Simulation summary

| Formula | Symmetry | System | Functional | Remark | Result |
|---|---|---|---|---|---|
| AlF3 | Cmcm | interstitial Li | HSE | - | transition level above valence band (+1/0) 9.46 eV; transition level below conduction band (+1/0) 0.79 eV |
| GaVO4 | C2/m, monoclinic | vacancy on the Ga sublattice (v_Ga) | HSE | further charges may be stable | transition level above valence band (+3/+2) 0.31 eV; transition level below conduction band (+3/+2) 3.40 eV; transition level above valence band (+2/+1) 0.94 eV; transition level below conduction band (+2/+1) 2.77 eV; transition level above valence band (+1/-3) 1.63 eV; transition level below conduction band (+1/-3) 2.08 eV |
| X1 phase Y2SiO5 | - | vacancy on the Y sublattice (V_Y), 4e site (0.03, 0.13, 0.23) | r2SCAN with HSE06 band edges | - | transition level above valence band (-2/-3) 2.17 eV; transition level below conduction band (-2/-3) 4.35 eV |
| BaHfN2 | P4/nmm, tetragonal | H interstitial (H_i) | HSE | - | transition level above valence band (+1/-1) 2.01 eV; transition level below conduction band (+1/-1) 0.28 eV |
| beta-Ga2O3 | C2/m, monoclinic | Sn at the Ga position neighboring Zr at the Ga position (Sn_Ga–Zr_Ga) | HSE | at or just beyond a band edge in HSE06 | transition level above valence band (+2/0) 4.28 eV; transition level below conduction band (+2/0) -0.10 eV |
| chalcopyrite CuInSe2 | I-42d, tetragonal | Sn at the In position (Sn_In) | HSE | further charges may be stable | transition level above valence band (+1/0) 0.86 eV; transition level below conduction band (+1/0) 0.00 eV |
| 2H-WSe2 | P6_3/mmc, hexagonal | In at the W position (In_W) | r2SCAN+rVV10 with HSE06 band edges | further charges may be stable | transition level above valence band (0/-1) 0.62 eV; transition level below conduction band (0/-1) 0.88 eV |
| Ag3NbS4 | P-43m | Ag on Nb's site | HSE | further charges may be stable | transition level above valence band (+1/0) 0.06 eV; transition level below conduction band (+1/0) 2.50 eV; transition level above valence band (0/-1) 1.01 eV; transition level below conduction band (0/-1) 1.55 eV; transition level above valence band (-1/-2) 1.90 eV; transition level below conduction band (-1/-2) 0.66 eV |
| SrCuSbOSe2 | P2_1/m, monoclinic | vacancy on the Cu sublattice (V_Cu) | HSE | - | transition level above valence band (0/-1) 0.06 eV; transition level below conduction band (0/-1) 1.81 eV |
| clinopyroxene CaZnGe2O6 | - | Eu at the Ca position (Eu_Ca) | HSE | - | transition level above valence band (+1/0) 3.22 eV; transition level below conduction band (+1/0) 1.28 eV |
| CsSbPo2 | P21/c | Tm on Sb's site | HSE | further charges may be stable; 4f levels left out | transition level above valence band (+2/0) 0.12 eV; transition level below conduction band (+2/0) 0.63 eV |
| InAl3As4 | P-43m | As vacancy | HSE | further charges may be stable | transition level above valence band (+3/+1) 0.25 eV; transition level below conduction band (+3/+1) 1.93 eV; transition level above valence band (+1/-1) 1.30 eV; transition level below conduction band (+1/-1) 0.88 eV; transition level above valence band (-1/-2) 1.88 eV; transition level below conduction band (-1/-2) 0.30 eV |
| TmAcWO6 | P312, trigonal | H interstitial (H_i) | r2SCAN with HSE06 band edges | 4f levels left out | transition level above valence band (+1/0) 3.58 eV; transition level below conduction band (+1/0) 1.10 eV |
| ordered Cd0.5Zn0.5Te | R3m, rhombohedral | H interstitial (H_i) | DD-RSH-CAM | - | transition level above valence band (+1/-1) 1.15 eV; transition level below conduction band (+1/-1) 0.96 eV |
| C2H10As2N2O4 | C2/c, monoclinic | Cl at the O position (Cl_O), Wyck. 8f, x/a = 0.2, y/b = 0.1, z/c = 0.2 | r2SCAN+rVV10 with HSE06 band edges | - | transition level above valence band (+1/0) 2.04 eV; transition level below conduction band (+1/0) 2.72 eV; transition level above valence band (0/-1) 2.13 eV; transition level below conduction band (0/-1) 2.64 eV |
| Ta2RuPtSn2 | I-42d | In on Sn's site | r2SCAN with HSE06 band edges | - | transition level above valence band (0/-1) 0.02 eV; transition level below conduction band (0/-1) 1.43 eV |